Computed values

Cs2MnTiTe4 (Fddd) / r2SCAN+rVV10 / effective mass of electrons along the crystallographic a axis: 1.2 mₑ / me*[010]: 2.6 mₑ / electron effective mass along the c axis: 9.5 mₑ